Computed values

* NbOF3 [Aem2]: r2SCAN+rVV10 square root of the a-axis mean-square displacement of F at 298 K 0.121 Å, rms vibrational amplitude of F in the b direction at 298 K 0.115 Å, u_rms,∥c(F, 298 K) 0.124 Å
* CdAg2SiTeS3 [Cm, monoclinic]: r2SCAN square root of the a-axis mean-square displacement of S at 298 K 0.128 Å, rms vibrational amplitude of S in the b direction at 298 K 0.125 Å, u_rms,∥c(S, 298 K) 0.121 Å
* HgCu2SiSe2S2 [C2, monoclinic]: r2SCAN square root of the a-axis mean-square displacement of Cu at 298 K 0.133 Å, rms vibrational amplitude of Cu in the b direction at 298 K 0.131 Å, u_rms,∥c(Cu, 298 K) 0.132 Å, square root of the a-axis mean-square displacement of Hg at 298 K 0.147 Å, rms vibrational amplitude of Hg in the b direction at 298 K 0.139 Å, u_rms,∥c(Hg, 298 K) 0.140 Å
* GaS2 [P-1, triclinic]: r2SCAN+rVV10 square root of the a-axis mean-square displacement of Ga at 298 K 0.109 Å, rms vibrational amplitude of Ga in the b direction at 298 K 0.144 Å, u_rms,∥c(Ga, 298 K) 0.095 Å, square root of the a-axis mean-square displacement of S at 298 K 0.131 Å, rms vibrational amplitude of S in the b direction at 298 K 0.131 Å, u_rms,∥c(S, 298 K) 0.111 Å
* Ho(CH3ON)2(HCO2)3 [C2]: r2SCAN square root of the a-axis mean-square displacement of N at 298 K 0.210 Å, rms vibrational amplitude of N in the b direction at 298 K 0.137 Å, u_rms,∥c(N, 298 K) 0.175 Å, square root of the a-axis mean-square displacement of H at 298 K 0.281 Å, rms vibrational amplitude of H in the b direction at 298 K 0.240 Å, u_rms,∥c(H, 298 K) 0.249 Å
* BaPd(PO4)2 [C2/m]: r2SCAN square root of the a-axis mean-square displacement of Ba at 298 K 0.111 Å, rms vibrational amplitude of Ba in the b direction at 298 K 0.118 Å, u_rms,∥c(Ba, 298 K) 0.083 Å, square root of the a-axis mean-square displacement of Pd at 298 K 0.063 Å, rms vibrational amplitude of Pd in the b direction at 298 K 0.056 Å, u_rms,∥c(Pd, 298 K) 0.068 Å
* orthorhombic W3Lu2O12: r2SCAN square root of the a-axis mean-square displacement of Lu at 298 K 0.102 Å, rms vibrational amplitude of Lu in the b direction at 298 K 0.095 Å, u_rms,∥c(Lu, 298 K) 0.096 Å, square root of the a-axis mean-square displacement of W at 298 K 0.107 Å, rms vibrational amplitude of W in the b direction at 298 K 0.107 Å, u_rms,∥c(W, 298 K) 0.102 Å
* SnMnCu2Se2S2 [C2, monoclinic]: r2SCAN square root of the a-axis mean-square displacement of Sn at 298 K 0.098 Å, rms vibrational amplitude of Sn in the b direction at 298 K 0.101 Å, u_rms,∥c(Sn, 298 K) 0.101 Å, square root of the a-axis mean-square displacement of Se at 298 K 0.106 Å, rms vibrational amplitude of Se in the b direction at 298 K 0.107 Å, u_rms,∥c(Se, 298 K) 0.106 Å
* BeAg2SiS4 [I-4, tetragonal]: r2SCAN u_rms,∥c(S, 298 K) 0.110 Å, 298 K rms displacement ⟨u_⊥c²⟩^(1/2) of sulfur atoms 0.098 Å
* GaInZnSe2S2 [C2, monoclinic]: r2SCAN square root of the a-axis mean-square displacement of S at 298 K 0.098 Å, rms vibrational amplitude of S in the b direction at 298 K 0.105 Å, u_rms,∥c(S, 298 K) 0.105 Å
* TiSnP2O8 [P2_1/m, monoclinic]: r2SCAN square root of the a-axis mean-square displacement of P at 298 K 0.086 Å, rms vibrational amplitude of P in the b direction at 298 K 0.074 Å, u_rms,∥c(P, 298 K) 0.082 Å, square root of the a-axis mean-square displacement of O at 298 K 0.104 Å, rms vibrational amplitude of O in the b direction at 298 K 0.098 Å, u_rms,∥c(O, 298 K) 0.104 Å
* CdAsP [I2_12_12_1, orthorhombic]: r2SCAN square root of the a-axis mean-square displacement of P at 298 K 0.092 Å, rms vibrational amplitude of P in the b direction at 298 K 0.097 Å, u_rms,∥c(P, 298 K) 0.095 Å
* CuSi2P3 [Imm2, orthorhombic]: r2SCAN square root of the a-axis mean-square displacement of Cu at 298 K 0.094 Å, rms vibrational amplitude of Cu in the b direction at 298 K 0.087 Å, u_rms,∥c(Cu, 298 K) 0.089 Å, square root of the a-axis mean-square displacement of Si at 298 K 0.077 Å, rms vibrational amplitude of Si in the b direction at 298 K 0.074 Å, u_rms,∥c(Si, 298 K) 0.076 Å
* MnZnBi2O6 [R3, rhombohedral]: r2SCAN+U u_rms,∥c(Bi, 298 K) 0.076 Å, 298 K rms displacement ⟨u_⊥c²⟩^(1/2) of bismuth atoms 0.086 Å, u_rms,∥c(Zn, 298 K) 0.086 Å, 298 K rms displacement ⟨u_⊥c²⟩^(1/2) of zinc atoms 0.081 Å, u_rms,∥c(Mn, 298 K) 0.066 Å, 298 K rms displacement ⟨u_⊥c²⟩^(1/2) of manganese atoms 0.065 Å
* HAsTeO5 [P21/c]: r2SCAN+rVV10 square root of the a-axis mean-square displacement of H at 298 K 0.172 Å, rms vibrational amplitude of H in the b direction at 298 K 0.126 Å, u_rms,∥c(H, 298 K) 0.167 Å, square root of the a-axis mean-square displacement of As at 298 K 0.087 Å, rms vibrational amplitude of As in the b direction at 298 K 0.086 Å, u_rms,∥c(As, 298 K) 0.093 Å
* SrSi7P10 [P1, triclinic]: r2SCAN square root of the a-axis mean-square displacement of Sr at 298 K 0.173 Å, rms vibrational amplitude of Sr in the b direction at 298 K 0.157 Å, u_rms,∥c(Sr, 298 K) 0.183 Å, square root of the a-axis mean-square displacement of Si at 298 K 0.082 Å, rms vibrational amplitude of Si in the b direction at 298 K 0.083 Å, u_rms,∥c(Si, 298 K) 0.083 Å